First-principles data

Calculations on YZnB5O10 (space group P21/c) with HSE yield a theoretical minimum direct energy gap of 7.34 eV and a theoretical band gap with SOC of 7.27 eV. With r²SCAN, we obtain for Ba6Sr8Ca (space group R-3) a theoretical minimum direct energy gap of 0.08 eV. With HSE, we obtain for Rb3Dy3HfSe8 (space group R-3m) (remark: 4f levels left out) a theoretical minimum direct energy gap of 2.29 eV, a theoretical band gap with SOC of 2.12 eV and a theoretical minimum direct band gap with spin-orbit coupling of 2.12 eV. Calculations on K₃Ag₃CdBr₈ (space group R3̄m) with HSE yield a theoretical minimum direct energy gap of 3.65 eV and a theoretical band gap with SOC of 3.49 eV. With HSE, we obtain for Nb₃SeBr₃Cl₄ (space group P3m1) a theoretical minimum direct energy gap of 1.67 eV and a theoretical band gap with SOC of 1.67 eV. With HSE, we obtain for Na₄BaPd₃F₁₂ (space group Im3̄) a theoretical minimum direct energy gap of 3.81 eV and a theoretical band gap with SOC of 3.77 eV. Calculations on monticellite (CaMgSiO₄) (space group Pnma) with HSE yield a theoretical minimum direct energy gap of 6.53 eV and a theoretical band gap with SOC of 6.53 eV. Calculations on GaSbS₃ (space group P2₁/c) with HSE yield a theoretical minimum direct energy gap of 2.73 eV, a theoretical band gap with SOC of 2.66 eV and a theoretical minimum direct band gap with spin-orbit coupling of 2.71 eV.